DFT results

Formula	Case	Theory	Remark	Result
Hf-substituted wurtzite Al0.75Sc0.25N (cation-site fraction 6.25%) with compensating cation vacancies (cation-site fraction 2.08%)	(0001) film at -2% biaxial strain, one quasi-random Al32Sc12Hf3N48 cell, single domain	LDA	the same calculation in r2SCAN+rVV10 missed its lab check	effective d33 of a film clamped by its substrate, along the film normal 11.09 pm/V
Pca2₁ HfO2 with 18.8% Sn on the cation sites	stress-free, one quasi-random Hf26Sn6O64 cell, single domain, axis 1 the long one and 3 along the polarization as counted from fluorite	HSE06	not checked against measurements	d33,f with in-plane substrate clamping, along c -8.34 pm/V